With HSE, we obtain for Ca2NF [Fd-3m] a calculated smallest direct gap of 3.00 eV.
Calculations on CsYP2O7 [P21/c] with r²SCAN yield a magnetic moment of 0.00 μB/atom.
Calculations on NaAlWO5 [Cc] with r²SCAN yield a density of 5.22 g/cm3, an energy relative to the most stable decomposition products of 22 meV atom⁻¹ and a crystal binding energy relative to isolated atoms of 5.97 eV per atom.
With r²SCAN, we obtain for PtAg3 [Pm-3m] a V/N of 16.6 Å^3/atom.